{"formula": "arsenic vacancy (V_As) close to the interface of indium-terminated InAs(001) with Al₂O₃", "case": "2.0 Å below interface 1 on the InAs side, top Al₂O₃/cation-terminated InAs(001) interface", "xc": "TASK", "remark": "one site in one model; a nearby site is lower; a lower state of another sort isn't counted; includes a wider rearrangement of the stack; the defect moves or rebonds away from this site; the same calculation in HSE06 missed its lab check", "transition level above valence band of InAs (+3/+1) [eV]": 0.09}
{"formula": "amorphous Ga-Zn mixed oxide with a molar Ga-to-Zn ratio of 1:1", "case": "O atom (neighbours Ga at 1.83 Å (which has 4 O), Ga at 1.84 Å (4 O), Zn at 1.97 Å (3 O); 3.55 Å from the defect) at an O vacancy with one H 2.8 Å away (charge -1; as H on metal; the missing O was bonded to 2 Ga and 1 Zn; the metals nearest to the vacant site are Ga at 1.5 Å, Zn at 1.9 Å, Ga at 2.1 Å, Zn at 3.3 Å and Ga at 3.4 Å)", "xc": "r²SCAN ΔSCF", "remark": "not checked against measurements; a learned potential made the glass; metals trap two of the electrons; without the cell's charged background, about 0.2 eV higher per unit of positive charge", "core-level O 1s binding-energy shift (relative to its element's mean in the defect-free film) [eV]": 0.00}
{"formula": "IGZO", "sg": "P2/m, #10", "case": "(Sn(Ga) + V(In)) complex, cation-ordered structure, In site coordinated by 6 O, average distance 2.19 Å, total magnetic moment 1 μB for q = -1 and 0 μB for q = -2", "xc": "HSE06 + one-dimensional multiphonon theory", "remark": "the same atoms are lower as another defect; such values missed their lab check badly, and real capture can be far faster", "direct multiphonon capture cross-section at 300 K (electron capture at charge -1) [cm²]": 2.3e-18, "direct multiphonon capture cross-section at 150 K (electron capture at charge -1) [cm²]": 3.8e-19, "direct multiphonon capture cross-section at 450 K (electron capture at charge -1) [cm²]": 5.5e-18, "direct multiphonon capture coefficient at 300 K (electron capture at charge -1) [cm³/s]": 5.3e-11, "activation energy of the capture cross-section near 300 K (electron capture at charge -1) [eV]": 0.06}
{"formula": "CH₃-terminated Si(111) (one CH₃ per surface Si atom)", "case": "O atom (in N2O; bonded to N, and to Si of the surface) of reacted N2O (turned into CH3N2O (with CH3 from the slab, on Si)), at a coverage of 0.87/nm²", "xc": "r²SCAN ΔSCF on r²SCAN+rVV10 geometries", "remark": "other products may be lower", "core-level O 1s binding energy (from the vacuum level of the adsorbate-free surface, calibrated to one measured line) [eV]": 536.08}
{"formula": "clean m-HfO₂(001)", "case": "surface Hf atom (bonded to 5 O, and to S of the adsorbate; 0.8 Å below the adsorbate-free surface's top heavy atom) beside intact adsorbed H2S, at a coverage of 0.95/nm²", "xc": "r²SCAN+rVV10", "remark": "the surface is metastable, as it has a lower form; at best metastable, as a reacted form is lower", "shortest bond length Hf-O [Å]": 1.98, "longest bond length Hf-O [Å]": 2.31, "bond length Hf-S (to the adsorbate) [Å]": 2.75}
{"formula": "monoclinic zirconia", "sg": "P2₁/c, #14", "case": "(Ga(Zr) + Fᵢ) complex, charge -1, spin 1/2, about C1 symmetry, nucleus: F with 3 Zr at 2.15 to 2.68 Å and 3 O at 2.38 to 2.45 Å, part of the defect, 2.38 Å from the atom with the most spin", "xc": "r²SCAN on HSE06 geometries", "remark": "this charge is never the stable one; in a test radical the isotropic part was over 25% off the all-electron value", "isotropic ¹⁹F hyperfine coupling a [MHz]": -7.51, "axial ¹⁹F hyperfine coupling b (A∥ = a + 2b) [MHz]": -3.23}
{"formula": "polar orthorhombic (Pca21) HfO₂ with Gd on 12.5% of the cation sites and F on 6.25% of the anion sites", "case": "zero external stress, random alloy modelled by one Hf₂₈Gd₄O₆₀F₄ SQS", "xc": "r²SCAN+rVV10", "effective coordination number of F": 2.8, "mean bond length of F [Å]": 2.220}
{"formula": "antipolar orthorhombic (Pbca) ZrO2 with Ba on 6.25% of the cation sites and Mo on 6.25% of the cation sites", "case": "stress-free, one quasi-random Zr28Ba2Mo2O64 cell", "xc": "DFT (PBEsol)", "remark": "not checked against measurements", "shortest edge of the pseudocubic cell [Å]": 5.076, "middle edge of the pseudocubic cell [Å]": 5.121, "longest edge of the pseudocubic cell [Å]": 5.266}